C₃SSe₂Y₆ (C2/m), +1% biaxial strain in the (001) plane by PET-MAD-S 1.6 (machine-learned potential) → lowest optical phonon frequency at Γ (imaginary shown as negative) 119.6 cm^-1
OsSi2 (Fm-3m) by r²SCAN → lowest optical phonon frequency at Γ (imaginary shown as negative) 242.2 cm^-1
ordered Ge₁.₅Si₁.₅C (Pmm2) by PET-OMat-S (machine-learned potential) → lowest optical phonon frequency at Γ (imaginary shown as negative) 88.94 cm^-1
InIrRhTi (I4̄m2), -0.5% biaxial strain in the (001) plane by r²SCAN → lowest optical phonon frequency at Γ (imaginary shown as negative) 138.1 cm^-1
AlY₄Zn (P4/mmm) by GGA-PBEsol → lowest optical phonon frequency at Γ (imaginary shown as negative) 69.83 cm^-1
Hf₂S (dihafnium sulfide) (P6₃/mmc), -2.4% biaxial strain in the (10-10) plane by r²SCAN → lowest optical phonon frequency at Γ (imaginary shown as negative) 81.84 cm^-1
BiFeLa₃ (R3m), +2% biaxial strain in the (0001) plane by r²SCAN → lowest optical phonon frequency at Γ (imaginary shown as negative) -78.01 cm^-1
Au₂InSb (Pm), +0.75% uniaxial strain along [010] by HSE (remark: doubtful: it relaxed to a cell whose proportions differ from the given one's by over 8%) → lowest optical phonon frequency at Γ (imaginary shown as negative) 40.90 cm^-1